Computed values

- Si2CN4 (Pc), Ni substituting for Si, 1 in 8: WC cell spin magnetic moment 3.992 Bohr magnetons, maximum site-projected spin moment 1.668 Bohr magnetons
- CBiO<sub>3</sub>, neutral carbon monovacancy in a sheet, 40-atom cell: r2SCAN+D4 cell spin magnetic moment 4 Bohr magnetons, maximum site-projected spin moment 0.777 Bohr magnetons
- monoclinic ordered Cd<sub>0.4</sub>Hg<sub>0.2</sub>Zn<sub>0.4</sub>S (Cm), neutral zinc monovacancy (site 2 of 2), 30-atom cell: PBEsol+D3 (remark: doubtful) cell spin magnetic moment 0.455 Bohr magnetons, maximum site-projected spin moment 0.091 Bohr magnetons
- Ba5Pd2Sn (Fmmm), neutral Pd vacancy (site 2 of 2), 32-atom cell: GGA-PBEsol (remark: doubtful: the moment doesn't fit the electron count, so bands are partly filled on this k-mesh) cell spin magnetic moment 0.867 Bohr magnetons, maximum site-projected spin moment 0.022 Bohr magnetons
- WO3 (P4/nmm), Rh substituting for W, 1 in 8: PBEsol+SOC (remark: doubtful: the moment doesn't fit the electron count, so bands are partly filled on this k-mesh) cell spin magnetic moment 2.9 Bohr magnetons, maximum site-projected spin moment 0.928 Bohr magnetons, maximum absolute site-resolved orbital moment m<sub>orb</sub> 0.017 Bohr magnetons
- trirutile Bi<sub>2</sub>MgO<sub>6</sub>, sodium incorporated on the bismuth sublattice, 1 in 8: r2SCAN+rVV10 cell spin magnetic moment 4 Bohr magnetons, maximum site-projected spin moment 0.798 Bohr magnetons
- SnGe2N4 (I-42d), Bi substituting for Sn, 1 in 4: mBEEF cell spin magnetic moment 0.926 Bohr magnetons, maximum site-projected spin moment 0.147 Bohr magnetons
- zinc-blende magnesium selenide (F-43m), rhodium incorporated on the magnesium sublattice, 1 in 27: r²SCAN cell spin magnetic moment 3.001 Bohr magnetons, maximum site-projected spin moment 1.814 Bohr magnetons
- hexagonal WSSe (P-6m2), iron incorporated on the tungsten sublattice (next to 6 S), 1 in 8: DFT-LDA cell spin magnetic moment 2 Bohr magnetons, maximum site-projected spin moment 1.736 Bohr magnetons
- tetragonal ZnO (zinc(II) oxide) (I4cm), nickel incorporated on the zinc sublattice, 1 in 16: AM05+U cell spin magnetic moment 2.001 Bohr magnetons, maximum site-projected spin moment 1.790 Bohr magnetons
- monoclinic gallium(II) telluride, nickel incorporated on the gallium sublattice (site 1 of 3), 1 in 18: HSE06+D3(BJ) (remark: doubtful) cell spin magnetic moment 1 Bohr magnetons
- rhombohedral Al<sub>3</sub>BP<sub>2</sub>As<sub>2</sub> (R3m), neutral boron monovacancy, 32-atom cell: DD-r2SCANH (remark: doubtful) cell spin magnetic moment 0.496 Bohr magnetons, maximum site-projected spin moment 0.061 Bohr magnetons
- cubic ordered Mg<sub>0.25</sub>Zn<sub>0.75</sub>Se (P-43m), neutral zinc monovacancy, 32-atom cell: TM (remark: doubtful: the moment doesn't fit the electron count, so bands are partly filled on this k-mesh) cell spin magnetic moment 0.885 Bohr magnetons, maximum site-projected spin moment 0.103 Bohr magnetons
- Ca2SnO4 (Pbam), V substituting for Sn, 1 in 4: r2SCAN+rVV10 cell spin magnetic moment 1 Bohr magnetons, maximum site-projected spin moment 0.845 Bohr magnetons
- tetragonal Be<sub>4</sub>KAs<sub>3</sub> (P4/mmm), neutral potassium monovacancy, 32-atom cell: PBEsol+D3 (remark: doubtful) cell spin magnetic moment 0.000 Bohr magnetons, maximum site-projected spin moment 0.000 Bohr magnetons
- monoclinic AgNCO (P2<sub>1</sub>/m), cobalt incorporated on the silver sublattice, 1 in 8: vdW-DF-cx cell spin magnetic moment 2 Bohr magnetons, maximum site-projected spin moment 1.887 Bohr magnetons
- Ag5InF8 (I-4), neutral Ag vacancy (4-fold site), 28-atom cell: SCAN+rVV10 cell spin magnetic moment 1 Bohr magnetons, maximum site-projected spin moment 0.530 Bohr magnetons
- rhombohedral Ga<sub>4</sub>In<sub>3</sub>PAs<sub>6</sub> (R3m), neutral arsenic monovacancy (site 6 of 6), 42-atom cell: HSE (remark: doubtful) cell spin magnetic moment 0.500 Bohr magnetons, maximum site-projected spin moment 0.087 Bohr magnetons
- orthorhombic AlNaP<sub>2</sub>S<sub>6</sub> (Fdd2), bromine incorporated on the sulfur sublattice (site 2 of 3), 1 in 24: DFT-LDA cell spin magnetic moment 1 Bohr magnetons, maximum site-projected spin moment 0.350 Bohr magnetons
- Mg2TiO4 (P4122), Ga substituting for Mg (6-fold site), 1 in 8: r²SCAN cell spin magnetic moment 0.998 Bohr magnetons, maximum site-projected spin moment 0.287 Bohr magnetons
- rhombohedral SnSr<sub>2</sub>I<sub>6</sub> (R-3m), bismuth incorporated on the tin sublattice, 1 in 4: rVV10 (remark: doubtful: the moment doesn't fit the electron count, so bands are partly filled on this k-mesh) cell spin magnetic moment 0.556 Bohr magnetons, maximum site-projected spin moment 0.199 Bohr magnetons
- orthorhombic Ir<sub>13</sub>Fe<sub>3</sub> (Amm2), neutral iridium monovacancy (site 2 of 7), 32-atom cell: GGA-PBEsol (remark: doubtful) cell spin magnetic moment 11.87 Bohr magnetons
- rhombohedral CdCN<sub>2</sub> (cadmium carbodiimide) (R-3m), germanium incorporated on the nitrogen sublattice, 1 in 16: r2SCAN+rVV10 cell spin magnetic moment 0.996 Bohr magnetons, maximum site-projected spin moment 0.087 Bohr magnetons
- triclinic Zn<sub>2</sub>CuP<sub>2</sub>O<sub>8</sub> (P-1), neutral oxygen monovacancy (site 3 of 4), 26-atom cell: r²SCAN (remark: doubtful) cell spin magnetic moment 2 Bohr magnetons, maximum site-projected spin moment 0.696 Bohr magnetons